COOH on CH3/Ru(0001) at a precoverage of 5.9 CH3/nm², slab cell with a surface area of 1.02 nm² by rev-vdW-DF2 => d(O_ads–Ru_surf), shortest 2.19 angstrom, d(C_ads–Ru_surf), shortest 2.02 angstrom, longest O-C bond length in the adsorbate 1.36 angstrom, O–H bond distance in the adsorbate 0.98 angstrom